DFT results

crystal & symmetry & functional & result \\
\hline
Sc6HfZr3 & P21/m & r2SCAN & EFG V$_{zz}$ (Hf) -15.4 ×10²¹ V/m²; EFG asymmetry parameter η at the Hf site 0.30; magnitude of the Hf quadrupole coupling constant 1258 MHz; highest nuclear quadrupole resonance frequency of hafnium 267 MHz \\
tetragonal Hf4 Ru5 V1 & P4/mmm, tetragonal & r2SCAN & EFG V$_{zz}$ (V) -4.96 ×10²¹ V/m²; EFG asymmetry parameter η at the V site 0.16; magnitude of the V quadrupole coupling constant 6.24 MHz; highest nuclear quadrupole resonance frequency of vanadium 1.33 MHz \\
orthorhombic Ge4 Ni4 Sc2 Ti1 & Immm, orthorhombic & r2SCAN & EFG V$_{zz}$ (Sc) 1.16 ×10²¹ V/m²; EFG asymmetry parameter η at the Sc site 0.89; magnitude of the Sc quadrupole coupling constant 6.17 MHz; highest nuclear quadrupole resonance frequency of scandium 1.21 MHz; EFG V$_{zz}$ (Ti) -0.35 ×10²¹ V/m²; EFG asymmetry parameter η at the Ti site 0.19 \\
monoclinic Ac2 Li1 O6 Pd1 & P2$_1$/c, monoclinic & r2SCAN & EFG V$_{zz}$ (Li) 0.06 ×10²¹ V/m²; EFG asymmetry parameter η at the Li site 0.64; magnitude of the Li quadrupole coupling constant 0.061 MHz; highest nuclear quadrupole resonance frequency of lithium 0.032 MHz; EFG V$_{zz}$ (Ac) -12.4 ×10²¹ V/m²; EFG asymmetry parameter η at the Ac site 0.31 \\
TlBiIn2Br6 & P21/c & r²SCAN+rVV10 & EFG V$_{zz}$ (Tl) 5.59 ×10²¹ V/m²; EFG asymmetry parameter η at the Tl site 0.72; EFG V$_{zz}$ (Bi) -6.82 ×10²¹ V/m²; EFG asymmetry parameter η at the Bi site 0.05; magnitude of the Bi quadrupole coupling constant 69.6 MHz; highest nuclear quadrupole resonance frequency of bismuth 11.6 MHz \\
cubic sodium tetraselenophosphate & I-43m, cubic & r2SCAN & EFG V$_{zz}$ (Na) -0.89 ×10²¹ V/m²; EFG asymmetry parameter η at the Na site 0.00; magnitude of the Na quadrupole coupling constant 2.23 MHz; highest nuclear quadrupole resonance frequency of sodium 1.11 MHz; EFG V$_{zz}$ (P) 0.00 ×10²¹ V/m²; EFG V$_{zz}$ (Se) 49.0 ×10²¹ V/m² \\
monoclinic Hf2 In3 N3 Zr4 & C2/c, monoclinic & r2SCAN & EFG V$_{zz}$ (Hf) 7.69 ×10²¹ V/m²; EFG asymmetry parameter η at the Hf site 0.22; magnitude of the Hf quadrupole coupling constant 626 MHz; highest nuclear quadrupole resonance frequency of hafnium 134 MHz \\
ScIrGa & Pnma & r2SCAN & EFG V$_{zz}$ (Sc) 1.50 ×10²¹ V/m²; EFG asymmetry parameter η at the Sc site 0.33; magnitude of the Sc quadrupole coupling constant 7.95 MHz; highest nuclear quadrupole resonance frequency of scandium 1.69 MHz; EFG V$_{zz}$ (Ga) 6.13 ×10²¹ V/m²; EFG asymmetry parameter η at the Ga site 0.61 \\